First-principles data

SnTa2O6 (space group C2/m) | r2SCAN | electrons per atom (filled shells, O 2p) 4.9 | band centre from the valence band top (filled shells, O 2p) -4.14 eV